Calculated properties

Compound  Symmetry  Functional  Cell volume per atom [Å3/atom]
Ti2GaN  R-3m, No. 166  r²SCAN  13